Calculated properties

compound; symmetry; system; functional; result
trigonal ordered Mg0.25Zn0.75S0.625Se0.375; P3m1; -; DD-r2SCANH; "calculated max. energy gap near E_F 3.269 eV; calculated HOMO-LUMO energy gap ΔE_HL 3.269 eV"
cubic SrLaAuGe (110); F-43m; 5.3 Å slab; HSE06 hybrid DFT; calculated E_g^dir 0.982 eV